Q: What does r2SCAN+rVV10 give for a (112̄0)-oriented surface of BeZnTe₂ in No. 156 (10.3 Å slab)?
A: The surface energy σ is 0.4 J m-2.

Q: What does HISS give for a (010)-oriented surface of Ba₃IrO₆ in No. 12 (6.0 Å slab) (remark: not the ground state; doubtful: it includes the strain energy of another functional's geometry)?
A: The surface energy σ is 0.6 J m-2.

Q: What does r2SCAN-L give for the (100) surface of Ca2IrPdZn in Imm2 (4.2 Å film) (remark: doubtful: it includes the strain energy of another functional's geometry)?
A: The surface energy σ is 1.0 J m-2.

Q: What does r2SCAN+rVV10 give for a (101̄1)-oriented surface of Ni₂AuSn₄ in No. 166 (10.9 Å slab)?
A: The surface energy σ is 1.0 J m-2.

Q: What does MS1 give for a (100)-oriented surface of CrP₂ in No. 12 (17.6 Å slab) (remark: doubtful: it includes the strain energy of another functional's geometry)?
A: The surface energy σ is 1.5 J m-2.

Task: estimate the r2SCAN result for a (100)-oriented surface of Ag₃AsSe₄ in No. 31 (4.0 Å slab).
Answer: surface energy σ 0.4 J m-2

Q: What does PBEsol give for the (101) surface of NiCu4Al5 in P4/mmm (11.6 Å film)?
A: The surface energy σ is 1.6 J m-2.

Q: What does PBEsol give for the (001) surface of TaNb4Se2S2 in C2/m (20.8 Å film)?
A: The surface energy σ is 0.9 J m-2.